Calculated properties

Formula & Symmetry & Functional & Maximum on-site magnetic moment [Bohr magnetons] & Magnetisation μ$_{0M}$ [T] & Lowest energy among non-FM spin configurations, referenced to FM [meV per magnetic atom] \\
\hline
ordered Cs$_{0.5}$RbNa$_{0.5}$RuO$_4$ & #164 & DFT (r2SCAN) & 0.78 & 0.00 & -4 \\